rev-vdW-DF2 predicts that Si$_{2}$H$_{6}$ adsorbed on (111)-oriented, Ni/Si-terminated NiSi after prior adsorption of 6.9 Cl atoms per nm² (A = 1.16 nm²) has a d$_{min}$(Si–Ni), adsorbate Si to surface Ni of 2.70 angstrom, a d$_{min}$(H–Ni), adsorbate H to surface Ni of 1.62 angstrom, a d$_{max}$(Si-H) within the adsorbate of 1.58 angstrom and a silicon–silicon bond length in the adsorbate of 2.36 angstrom.